Computed values

Calculations on SiH₂Cl adsorbed on the Ni/Si-terminated (111) surface of NiSi precovered with 0.6 iPr-dad per nm² (1.54 nm² cell, iPr-dad: 1,4-diisopropyl-1,4-diazabutadiene) with RPBE//rev-vdW-DF2 (remark: the same calculation in rev-vdW-DF2 missed its lab check on clean surfaces; the clean surface's cell may differ in width) yield a change in E_ads with respect to the pristine surface (positive = less strongly bound) of -0.03 eV.
With RPBE//rev-vdW-DF2, we obtain for CHOH on the Ru(0001) surface at a 2,3-dimethyl-1,3-butadiene precoverage of 1.3 molecules nm⁻² (1.59 nm² cell, dmbd: 2,3-dimethylbutadiene) (remark: the same calculation in rev-vdW-DF2 missed its lab check on clean surfaces; an adsorbed state may be short-lived; the clean surface's cell may differ in width) a change in E_ads with respect to the pristine surface (positive = less strongly bound) of 0.11 eV.
Calculations on Mo(cyclo[CCHCHCHCHCH])* on Mo(321) precovered by C (7.2 per nm²) (slab cell with a surface area of 1.11 nm²) with r²SCAN+rVV10//rev-vdW-DF2 (remark: the same calculation in rev-vdW-DF2 missed its lab check on clean surfaces; the surface itself rearranges; the layer rearranges into a higher form than its reference, and a lower one may exist; an adsorbate's ring lies on the surface, and has nearly left its metal) yield a change in E_ads with respect to the pristine surface (positive = less strongly bound) of -0.45 eV.